compound  symmetry  functional  remark  result
NiZnSrF6  P-31c  r2SCAN+U  -  phonon cutoff frequency 482 cm^-1; highest Γ-point LO phonon wavenumber 482 cm^-1; average phonon frequency ⟨ω⟩ 249 cm^-1; Debye temp. (from avg. phonon frequency) 477 K; largest gap in the phonon spectrum 21 cm^-1; zero-point energy 46.2 meV per atom
Hf7Sr2O16  R-3  DFT-r2SCAN  -  phonon cutoff frequency 789 cm^-1; average phonon frequency ⟨ω⟩ 345 cm^-1; Debye temp. (from avg. phonon frequency) 662 K; largest gap in the phonon spectrum 40 cm^-1; zero-point energy 64.2 meV per atom; cv at 298 K 0.288 kJ/(kg K)
CaPO3F·2H2O  P-1  r2SCAN+rVV10  -  phonon cutoff frequency 3703 cm^-1; highest Γ-point LO phonon wavenumber 3703 cm^-1; average phonon frequency ⟨ω⟩ 852 cm^-1; Debye temp. (from avg. phonon frequency) 1634 K; largest gap in the phonon spectrum 1542 cm^-1; zero-point energy 158.4 meV per atom
G-phase Co16Zr6Ge7  -  DFT-r2SCAN  -  phonon cutoff frequency 343 cm^-1; average phonon frequency ⟨ω⟩ 202 cm^-1; Debye temp. (from avg. phonon frequency) 387 K; largest gap in the phonon spectrum 0 cm^-1; zero-point energy 37.5 meV per atom; cv at 298 K 0.333 kJ/(kg K)
VCu3Te3Se  R3m  DFT-r2SCAN  -  phonon cutoff frequency 337 cm^-1; highest Γ-point LO phonon wavenumber 331 cm^-1; average phonon frequency ⟨ω⟩ 153 cm^-1; Debye temp. (from avg. phonon frequency) 293 K; largest gap in the phonon spectrum 96 cm^-1; zero-point energy 28.4 meV per atom
Ca3P4  Fdd2  DFT-r2SCAN  -  phonon cutoff frequency 427 cm^-1; highest Γ-point LO phonon wavenumber 427 cm^-1; average phonon frequency ⟨ω⟩ 214 cm^-1; Debye temp. (from avg. phonon frequency) 410 K; largest gap in the phonon spectrum 74 cm^-1; zero-point energy 39.7 meV per atom
PtPd2ZnO6  Cmmm  DFT-r2SCAN  may be too low, without LO-TO splitting  phonon cutoff frequency 770 cm^-1
monoclinic lithium carbonate  -  DFT-r2SCAN  -  phonon cutoff frequency 1624 cm^-1; highest Γ-point LO phonon wavenumber 1624 cm^-1; average phonon frequency ⟨ω⟩ 566 cm^-1; Debye temp. (from avg. phonon frequency) 1086 K; largest gap in the phonon spectrum 299 cm^-1; zero-point energy 105.3 meV per atom